1. AuCs2Br7 (space group I4/mmm), neutral Au self-interstitial (Au_i), 30 atoms per supercell: DFT (r2SCAN) largest displacement of a host atom 0.647 Å
2. AlAg7 (space group P-1), neutral Ag self-interstitial (Ag_i), 24 atoms per supercell: DFT (r2SCAN) largest displacement of a host atom 2.115 Å
3. BiPtBaO6 (space group P312), neutral Cu in an interstitial position (Cu_i), 27 atoms per supercell: DFT (r2SCAN) largest displacement of a host atom 0.473 Å
4. IrAg2CaF8 (space group P2/m), neutral H in an interstitial position (H_i), 36 atoms per supercell: DFT (r2SCAN) largest displacement of a host atom 1.649 Å
5. Sr4PtAg (space group P4/mmm), neutral Pt interstitial, 24-atom cell: DFT (r2SCAN) largest displacement of a host atom 3.780 Å
6. ordered Ge0.75Si0.25 (space group Cmcm), neutral Cu in an interstitial position (Cu_i), 32 atoms per supercell: DFT (r2SCAN) largest displacement of a host atom 0.063 Å
7. Sn3GeSi2 (space group I-4m2), neutral O in an interstitial position (O_i), 30 atoms per supercell: DFT (PBEsol) largest displacement of a host atom 0.587 Å
8. Mg3AlB8 (space group P6/mmm), neutral H interstitial, 48-atom cell: DFT (r2SCAN) largest displacement of a host atom 0.112 Å
9. RbGeSbBr6 (space group P312), neutral F in an interstitial position (F_i), 27 atoms per supercell: DFT (PBEsol) largest displacement of a host atom 1.454 Å
10. Pd5Cu4 (space group I4/mmm), neutral O interstitial, 27-atom cell: DFT (r2SCAN) largest displacement of a host atom 0.313 Å
11. W5Nb3 (space group Im-3m), neutral H in an interstitial position (H_i), 32 atoms per supercell: DFT (r2SCAN) largest displacement of a host atom 0.061 Å
12. TiHf4NbC6 (space group P3m1), neutral C interstitial, 48-atom cell: DFT (r2SCAN) largest displacement of a host atom 0.419 Å
13. AgNpCsS3 (space group Cmcm), neutral Cs vacancy (V_Cs), 36 atoms per supercell: DFT (PBEsol) largest displacement of a host atom 0.246 Å
14. YWO4 (space group Cmmm), neutral O vacancy (3-fold site), 24-atom cell: DFT (r2SCAN) largest displacement of a host atom 0.375 Å
15. ordered SrPd2P1.5Sb0.5 (space group P-4m2), neutral H in an interstitial position (H_i), 30 atoms per supercell: DFT (r2SCAN) largest displacement of a host atom 0.518 Å
16. Rb4Zn2PbSn (space group Amm2), neutral Sn interstitial, 32-atom cell: DFT (PBEsol) largest displacement of a host atom 1.114 Å
17. ScHf6N8 (space group Fm-3m), neutral B interstitial, 60-atom cell: DFT (r2SCAN) largest displacement of a host atom 0.383 Å
18. SnW2TaS8 (space group Imm2), neutral F in an interstitial position (F_i), 24 atoms per supercell: r2SCAN+rVV10 (remark: doubtful: the cells may differ in a second way, such as a distortion that only some of them made, so their differences needn't come from the stated change) largest displacement of a host atom 1.170 Å
19. ScPd5Si (space group P4/mmm), neutral Sc interstitial, 28-atom cell: DFT (r2SCAN) largest displacement of a host atom 0.110 Å
20. Sn5Ag6 (space group C2/c), neutral Ag self-interstitial (Ag_i), 44 atoms per supercell: DFT (r2SCAN) largest displacement of a host atom 0.446 Å
21. Hf6Al2N (space group Fm-3m), neutral C interstitial, 36-atom cell: DFT (r2SCAN) largest displacement of a host atom 0.072 Å
22. Bi2AuK5 (space group R-3m), neutral Au-on-Bi antisite (Au_Bi), 32 atoms per supercell: DFT (r2SCAN) largest displacement of a host atom 0.213 Å
23. Ga6N5As (space group Cm), neutral Ga vacancy (V_Ga) (site 2 of 6), 24 atoms per supercell: DFT (r2SCAN) largest displacement of a host atom 2.889 Å
24. Sr3Rh2Cu (space group R-3c), neutral Cu vacancy, 24-atom cell: DFT (r2SCAN) largest displacement of a host atom 0.053 Å
25. La5GeSe4 (space group I4/m), neutral Se self-interstitial (Se_i), 30 atoms per supercell: DFT (r2SCAN) (remark: doubtful: the result may have an error that comes from the set-up or the analysis) largest displacement of a host atom 2.631 Å
26. Ba2CuSi2O7 (space group C2/c), neutral Ar interstitial, 24-atom cell: DFT (r2SCAN) largest displacement of a host atom 0.899 Å
27. SnPd2Se3 (space group P-3), neutral He in an interstitial position (He_i), 36 atoms per supercell: DFT (r2SCAN) largest displacement of a host atom 0.081 Å
28. In2NbTa2S6 (space group C2), neutral S self-interstitial (S_i), 33 atoms per supercell: DFT (PBEsol) largest displacement of a host atom 0.720 Å
29. AlNbTiN (space group P-6m2), neutral Nb-on-Al antisite (Nb_Al) (next to 6 Al and 6 Nb), 32 atoms per supercell: DFT (r2SCAN) largest displacement of a host atom 0.060 Å
30. AlGa2ZnBa (space group I-4m2), neutral Ar in an interstitial position (Ar_i), 25 atoms per supercell: DFT (r2SCAN) largest displacement of a host atom 0.910 Å
31. HfSSe (space group P3m1), neutral S self-interstitial (S_i), 45 atoms per supercell: r2SCAN+D3(BJ) largest displacement of a host atom 1.056 Å
32. Cu6InO8Cl (space group Fm-3m), neutral In interstitial, 32-atom cell: DFT (r2SCAN) largest displacement of a host atom 2.034 Å